Simulation summary

r2SCAN+rVV10 run on LiHg2Cl5 [P1, no. 1] finished: electron effective mass m_n* (density of states) = 0.76 m_e, effective conduction band density of states (300 K) = 1.7e+19 cm^-3, ΔE to next CB = 1.49 eV, hole effective mass m_p* = 2.6 m_e, density of states effective mass of holes = 3.8 m_e, valence band effective density of states N_v at 300 K = 1.9e+20 cm^-3
r²SCAN run on Cs2LiBiF6 [Fm-3m, no. 225] finished: nearest-neighbour Li–F distance = 2.17 Å, nearest-neighbour Bi–F distance = 2.28 Å, nearest-neighbour Cs–F distance = 3.15 Å
r²SCAN run on Y6Mg23Ge [Fm-3m, no. 225] (remark: metallic, and in good metals electrons carry most of the heat) finished: K/μ = 1.82, longitudinal sound velocity = 5.38 km/s, shear wave velocity = 3.03 km/s, average elastic wave velocity v_m = 3.37 km/s, θ_D = 346 K, theoretical minimum κ_L = 0.76 W m-1 K-1
r2SCAN+U run on Sr3Fe2OsO9 [P-3m1, no. 164] finished: mean Bader effective charge Q_B of Sr = 1.64 e, mean Bader effective charge Q_B of Fe = 1.91 e, mean Bader effective charge Q_B of Os = 2.54 e, mean Bader effective charge Q_B of O = -1.25 e